Computed values

| formula | symmetry | method | modulus of rigidity [GPa] | Young's modulus E [GPa] |
|---|---|---|---|---|
| tin oxide (Sn3O4) | P21/c | r2SCAN+rVV10 | 35 | 81 |
| RbCuO | I4/mmm | r2SCAN | 12 | 33 |
| ThGeO | Pmmm | r2SCAN | 41 | 111 |
| Li2Al2W3TeO16 | P1 | r2SCAN | 82 | 208 |
| mercury cadmium oxide (Hg3CdO4) | C2 | r2SCAN+rVV10 | 20 | 53 |
| thallium tungsten oxide (Tl2WO6) | P321 | r2SCAN+U | 29 | 80 |
| ZnPd(BO3)2 | R-3 | r2SCAN+rVV10 | 84 | 217 |
| iridium oxide (Ir3O7) | P21/c | r2SCAN | 86 | 226 |
| SrNb6O16 | Cm | r2SCAN | 74 | 191 |
| ruthenium iridium telluride (Ru3IrTe8) | Pnma | r2SCAN | 69 | 170 |
| V5O9 | C2/m | r2SCAN | 52 | 128 |
| Sr2TmSbO6 | P21/c | r2SCAN | 84 | 213 |
| Os3Sb2S4 | P21/c | r2SCAN+rVV10 | 93 | 233 |
| tetragonal AgInSe2 | - | r2SCAN+rVV10 | 12 | 34 |
| Hf2Ni3Si5 | Ibam | r2SCAN | 70 | 187 |
| FeNi3 | P63/mmc | r2SCAN | 98 | 255 |